Simulation summary

LiAsNF (R3m) by r2SCAN+D3(BJ) → mean electron mass 0.63 electron masses
SnTiHf<sub>4</sub>S<sub>12</sub>, 2D slab by HSEsol → ionization potential 6.90 eV
Ca2InTaO6 (I4/m) by LAK (remark: doubtful) → hole mass (harmonic mean over directions) 5.121 m_e
Bi<sub>2</sub>TiS<sub>6</sub> (Fdd2) by r2SCAN → hole mass (harmonic mean over directions) 0.767 m_e